Computed values

At the HSE06 level, a defect pair of a Si dopant on a Zr site and a C dopant on an O site in m-zirconia (charge +1, spin 1/2, on the O site with 4 Zr at a mean 2.21 Å, about C1 symmetry, nucleus: Zr with 7 O at 2.02 to 2.41 Å, 3.39 Å from the atom with the most spin) (remark: this charge is never the stable one; the isotropic part is numerically unsure by about 3 MHz; the isotropic part lacks core polarization) shows a ⁹¹Zr principal hyperfine coupling constant of smallest magnitude of -4.53 MHz, a ⁹¹Zr principal hyperfine coupling constant of intermediate magnitude of -4.64 MHz and a zirconium-91 principal hyperfine coupling (largest in magnitude) of -9.62 MHz.
At the transition-state theory on r2SCAN+rVV10 level, the reaction F* + BF2* → BF3 (ligand's removal by a reducing agent's fragment; following BF3 → BF2* + F*; the grafted B is bonded to two Co of the surface) on bare Co(0001) facet (0.84 nm² supercell) (remark: not checked against measurements) shows a base-10 logarithm of the barrier-crossing rate constant in s⁻¹ at 100 °C of 6.6, a base-10 logarithm of the barrier-crossing rate constant in s⁻¹ at 200 °C of 7.9, a base-10 logarithm of the barrier-crossing rate constant in s⁻¹ at 300 °C of 8.8 and a base-10 logarithm of the barrier-crossing rate constant in s⁻¹ at 400 °C of 9.4.